{"compound": "monoclinic SbS₂", "space_group": "C2/m", "method": "HSE06+D3", "d_avg (Sb site to first-shell neighbours) [angstrom]": 2.427}